* beta-gallium sesquioxide, Si<sub>Ga</sub>–Ca<sub>Ga</sub> pair, charge +1, spin 1/2, on the Ga site with 4 O at a mean 1.84 Å and the Ga site with 6 O at a mean 2.00 Å, about C1 symmetry, nucleus: O with 3 Ga at 1.84 to 1.96 Å, 2.84 Å from the atom with the most spin: r²SCAN on HSE06 geometries (remark: in a test radical the isotropic part was over 25% off the all-electron value) Fermi contact hyperfine coupling a<sub>iso</sub> of ¹⁷O -14.2 MHz, anisotropic ¹⁷O hyperfine coupling constant b (A∥ = a + 2b) -13.0 MHz
* bond scission of adsorbed CH<sub>2</sub>CHCH(CH<sub>2</sub>)O that gives CH<sub>2</sub>CHCHCH<sub>2</sub>* and O* on iridium (100): r²SCAN+rVV10//rev-vdW-DF2 (remark: not checked against measurements) reaction energy at infinite separation of the adsorbed species -0.58 eV
* 4H-carborundum, O<sub>i</sub>–C<sub>i</sub> pair, net spin moment: 1 μB for charge -1, 0 μB for charge -2: HSE06 hybrid DFT (remark: such barriers missed their lab check, and real ones can be far lower) classical thermal barrier for electron capture from the 1D configuration-coordinate model, starting charge state -1 0.19 eV, non-radiative electron-capture barrier by Marcus theory, starting from charge state -1 0.08 eV, Marcus-theory energy barrier to hole capture, initial charge -2 1.82 eV
* Mg-doped layered hexagonal BeO (16.7% of cation sites, layers held flat), fully relaxed Be<sub>40</sub>Mg<sub>8</sub>O<sub>48</sub> supercell, one special quasi-random structure: DFT-LDA (remark: not checked against measurements) ΔE relative to wurtzite 272.0 meV per formula unit
* a free-standing (112) film of 8 cation layers cut from tetragonal (P42/nmc) HfO2, indexed on a 3.6 × 3.6 × 5.2 Å cell, with 1 NH3 taken up on each face per 36 Å² cell: LDA on r²SCAN+rVV10 geometries (remark: not checked against measurements; it may have no barrier to the lower form; sensitive to the arrangement of H; only metastable) absolute value of the vacuum-level discontinuity across the film 0.09 eV
* O vacancy near the interface of amorphous SiO<sub>2</sub> on one-layer MoS<sub>2</sub>, 5.1 Å deep in the a-SiO<sub>2</sub> layer measured from interface 1, bonded to 2 Si: TASK (remark: one site in one model; a metastable level in HSE06; not converged with the cell's size; the same calculation in HSE06 missed its lab check) ε(+2/+1) − E<sub>VBM</sub> (monolayer MoS<sub>2</sub>) 0.65 eV
* the reaction CoCp(CO)2* → Co(CO)2* + (Cp)* on Si-terminated CoSi2(111) precovered with 6.1 Co per nm², 1.49 nm² cell: RPBE//rev-vdW-DF2 (remark: an adsorbed state may be short-lived; it may split as it lands; DFT didn't follow the whole path) activation barrier relative to the adsorbed reactant 0.75 eV
* W [Im-3m], Nb on W's site next to a vacancy of W, in the lowest form on its migration path: DFT (PBEsol) (remark: this method missed its lab check) lowest principal elastic dipole moment (positive sign: defect expands the lattice) -9.1 eV, intermediate eigenvalue of the elastic dipole tensor (positive for lattice expansion) -7.3 eV, maximum eigenvalue of the elastic dipole tensor P<sub>ij</sub> (positive = expansive) -7.3 eV
* alpha-Al2O3 [R-3c], Ga on Al's site next to Mg on Al's site, charge +2, spin 3/2, about C1 symmetry, nucleus: Ga with 6 O at 1.87 to 2.08 Å, part of the defect, 4.92 Å from the atom with the most spin: HSE06 hybrid DFT net unpaired spin inside the atomic Voronoi polyhedron 0.000 electrons, s contribution to the site's PAW-sphere spin magnetisation -0.001 electrons, d-orbital spin population in the atom's PAW sphere 0.001 electrons
* the gas-phase ion-pair formation e⁻ + C2F5CH2OH → CF3CFCH2OH⁺ (rearranged) + F⁻ + e⁻, parent molecule: 2,2,3,3,3-pentafluoro-1-propanol: CCSD(T)//ωB97X-D3(BJ) (remark: not checked against measurements) thermochemical threshold at 0 K 10.02 eV
* elementary step MoOCl<sub>4</sub>* → MoCl<sub>4</sub>* + O* on the Si termination of tetragonal MoSi<sub>2</sub>(112) at 7.3 nm⁻² H precoverage, slab area 1.24 × 10⁻¹⁴ cm² per cell: optB88-vdW//rev-vdW-DF2 (remark: the same calculation in rev-vdW-DF2 missed its lab check on clean surfaces' barriers; the barrier may be too high, as the path starts above the reactants' lowest state; the surface itself rearranges; the layer rearranges into a higher form than its reference, and a lower one may exist; the clean surface's value is doubtful) transition-state destabilization relative to the clean surface, both energies referenced to the gas (positive = less stable) 1.59 eV
* (La, Al) co-substituted perovskite BaTiO<sub>3</sub> (3 La on Ba sites and 3 Al on Ti sites per 8 formula units), stress-free SQS, one configuration, sp. gr. Cm, pseudocubic c ≥ b ≥ a: DFT-LDA (remark: not checked against measurements; the cell is polar, so this may be a frozen ferroelectric's response; includes local shifts around the defects) ionic polarization calculated from formal charges 2.2 μC/cm2
* pristine (110) facet of Mo, ordered monolayer of the carboxylic acid C8H8O2 (R-COOH → RCOO* + ½ H2, R = benzyl), 4.77 molecules/nm², 2 per cell: rev-vdW-DF2 (remark: not checked against measurements; a carboxylate has bent over, and binds through its carbon too) monolayer formation energy per molecule from the uncoated substrate and the vapor (negative values favorable) -2.67 eV, SAM formation energy per area vs the unfunctionalized surface and gas-phase precursor (favorable when negative) -12.7 eV/nm²
* amorphous oxide of In and Ga in the atomic ratio 3:1, O atom (bonded to 3 In; to 3 In and 1 Ga without the defect; 2.95 Å from the defect) at an O vacancy holding one H (charge +1; as H on metal; the missing O was bonded to 4 In; nearest metals In at 2.2 Å, In at 2.4 Å, In at 2.6 Å, In at 2.7 Å and Ga at 2.9 Å): r2SCAN meta-GGA (remark: not checked against measurements; a learned potential made the glass; without the cell's charged background, about 0.2 eV higher per unit of positive charge; with the core hole its sign may differ) initial-state O 1s core-level binding energy shift relative to the O average in the defect-free film -0.59 eV, initial-state chemical shift of the O 1s XPS binding energy from the same atom's defect-free value -0.14 eV
* Pd/o-Hf<sub>0.5</sub>Zr<sub>0.5</sub>O<sub>2</sub>/Pd stack in short circuit ((001)-oriented Pca2_1 film, (110)-oriented metal), ferroelectric: ordered alloy, 8 cation layers, single domain, electrodes: FCC Pd strained to the ferroelectric, interfaces: abrupt, polarization reference: cubic fluorite: r²SCAN+rVV10 (remark: not checked against measurements; an electrode reconstructed) out-of-plane polarisation at the film centre normalised to the bulk value 108 %
* amorphous In-Ga-Zn oxide (In:Ga:Zn = 1:4:1), O atom (neighbours Ga at 1.83 Å (which has 4 O), Ga at 1.92 Å (5 O), In at 2.12 Å (6 O); 3.65 Å from the defect) at an O vacancy (charge 0; the missing O was bonded to 1 In and 2 Ga; nearest metals In at 1.2 Å, Ga at 1.6 Å, Ga at 3.2 Å, Ga at 3.3 Å and Ga at 3.4 Å): HSE06 ΔSCF on r²SCAN geometries (remark: not checked against measurements; a learned potential made the glass; includes a lasting rearrangement of the glass) XPS chemical shift ΔE<sub>b</sub> of the O 1s level relative to its mean in the defect-free film 0.16 eV